Simulation summary

PBEsol+U+V run on ferberite (WFeO4) (P2/c), element: Fe finished: mean U by linear response = 8.07 eV, mean V to the ligands by linear response = 1.18 eV, d share of the valence-band top by PBEsol+U+V = 27 %
PBEsol+U+V run on MnTi2O6 (P42/mnm), element: Mn finished: mean U by linear response = 7.76 eV, mean V to the ligands by linear response = 1.43 eV, d share of the valence-band top by PBEsol+U+V = 1 %